First-principles data

* zinc-blende GaP, H_i center, C3v-symmetric defect, net charge -1: HSE06 at r2SCAN's lattice bond length H-Ga (at the defect, 64-site cell, one k-point) 1.724 Å